DFT results

- Mg₂Ga₂O₅ (#194): RS-DDH strong-absorption onset (α = 10 μm⁻¹) 5.671 eV, R(589 nm) 7.276 %, optical constant n at 589 nm 1.739, imaginary refractive index (589 nm) 0.000, optical constant n at 193 nm 1.953, imaginary refractive index (193 nm) 0.234
- RbKCdO₂ (#107), biaxial ε∥ = +3%, (001) plane: r2SCANh strong-absorption onset (α = 10 μm⁻¹) 3.921 eV, R(589 nm) 8.823 %, optical constant n at 589 nm 1.845, imaginary refractive index (589 nm) 0.000, optical constant n at 193 nm 1.201, imaginary refractive index (193 nm) 1.207
- ZnSe (I-43m): DFT (PBEsol) strong-absorption onset (α = 10 μm⁻¹) 2.848 eV, R(589 nm) 22.38 %, optical constant n at 589 nm 2.778, imaginary refractive index (589 nm) 0.205, optical constant n at 193 nm 1.817, imaginary refractive index (193 nm) 1.767 [measured: ZnSe (F-43m): refractive index = 2.4 (mean value)]
- cubic perovskite CsCdF₃ (#221): MS-B86bl strong-absorption onset (α = 10 μm⁻¹) 5.671 eV, R(589 nm) 5.237 %, optical constant n at 589 nm 1.593, imaginary refractive index (589 nm) 0.000, optical constant n at 193 nm 1.839, imaginary refractive index (193 nm) 0.422
- CaTiF₆ (#148): LC-ωPBE strong-absorption onset (α = 10 μm⁻¹) 13.25 eV, R(589 nm) 1.858 %, optical constant n at 589 nm 1.316, imaginary refractive index (589 nm) 0.000, optical constant n at 193 nm 1.349, imaginary refractive index (193 nm) 0.000
- akermanite Ca₂MgSi₂O₇: vdW-DF2 strong-absorption onset (α = 10 μm⁻¹) 5.966 eV, R(589 nm) 7.275 %, optical constant n at 589 nm 1.739, imaginary refractive index (589 nm) 0.000, optical constant n at 193 nm 2.147, imaginary refractive index (193 nm) 0.196 [measured: refractive index = 1.633 (akermanite, at 589 nm)]
- Mg₂As₂O₇ (#2): PBE0-1/3 strong-absorption onset (α = 10 μm⁻¹) 7.888 eV, R(589 nm) 5.723 %, optical constant n at 589 nm 1.629, imaginary refractive index (589 nm) 0.000, optical constant n at 193 nm 1.794, imaginary refractive index (193 nm) 0.000
- Sb₂STe₂ (#10), +1% [010] uniaxial strain: r2SCAN+rVV10 strong-absorption onset (α = 10 μm⁻¹) 0.945 eV, R(589 nm) 62.63 %, optical constant n at 589 nm 5.150, imaginary refractive index (589 nm) 4.160, optical constant n at 193 nm 0.981, imaginary refractive index (193 nm) 1.487
- AgNaIn₂Te₄ (#121), at the lattice parameters of AgCuIn₂Te₄: r2SCAN meta-GGA strong-absorption onset (α = 10 μm⁻¹) 1.892 eV, R(589 nm) 26.56 %, optical constant n at 589 nm 2.967, imaginary refractive index (589 nm) 0.651, optical constant n at 193 nm 1.721, imaginary refractive index (193 nm) 2.212
- Hf2Zr2S7Se (P3m1): HSE03 strong-absorption onset (α = 10 μm⁻¹) 2.178 eV, R(589 nm) 33.63 %, optical constant n at 589 nm 3.726, imaginary refractive index (589 nm) 0.346, optical constant n at 193 nm 2.519, imaginary refractive index (193 nm) 1.768
- Ba₃ZnAs₂O (#123), at a pressure of 0.5 GPa: PBE0 strong-absorption onset (α = 10 μm⁻¹) 2.736 eV, R(589 nm) 19.13 %, optical constant n at 589 nm 2.542, imaginary refractive index (589 nm) 0.162, optical constant n at 193 nm 1.981, imaginary refractive index (193 nm) 1.691
- ε-Bi2O3 (Pccn), +2% uniaxial strain along [100], other dimensions held: evGW0@PBEsol strong-absorption onset (α = 10 μm⁻¹) 4.068 eV, R(589 nm) 15.70 %, optical constant n at 589 nm 2.312, imaginary refractive index (589 nm) 0.000, optical constant n at 193 nm 2.387, imaginary refractive index (193 nm) 1.587 [measured: unstrained Bi2O3 (α (bismite), P21/c): refractive index = 2.42 (at 589 nm)]